Simulation summary

Within r2SCAN+rVV10 on rescaled r2SCAN geometries, an interstitial sulfur atom in dinickel silicide (Ni$_{2}$Si) in Pnma, no. 62 (in equilibrium with S$_{2}$ at 1 bar, compound phases excluded) (remark: not checked against measurements; the small cell strains the interstitial, raising its energy) is found to have a log10 of the solubility in S atoms per host atom (100 °C) of -56.3, a log10 of the solubility in S atoms per host atom (400 °C) of -33.6 and a log10 of the solubility in S atoms per host atom (800 °C) of -22.9.
Vacancy-mediated rhenium diffusion in rhodium aluminide (RhAl) in Pm$\bar{3}$m, no. 221 (Al-site substitutional–vacancy pair, vacancy also on the Al site) was studied in PBEsol on r2SCAN geometries (remark: the same calculation in r2SCAN missed its lab check), where its activation energy of diffusion at a fixed vacancy concentration equals 3.34 eV.
the aqueous conversion of [Y(C2O4)2(H2O)4]⁻ (dodecahedral, singlet, ligand bound by 4 carboxyl O) to [Y(C2O4)2(H2O)5]⁻ (capped square antiprismatic, singlet, ligand bound by 4 carboxyl O) (balanced by liquid water; ligand, in any protonation state: oxalate) was studied in LC-ωPBE-D3(BJ)/SMD//B3LYP-D4 with no outer waters (remark: not checked against measurements), where its standard Gibbs energy change at 25 °C equals 26.3 kJ/mol.
a single Nb adatom on Mo(100) was studied in RPBE (remark: the same calculation in r2SCAN+rVV10 missed its lab check on metal adatoms), where its adsorption energy from the free atom (negative if bound) equals -6.570 eV.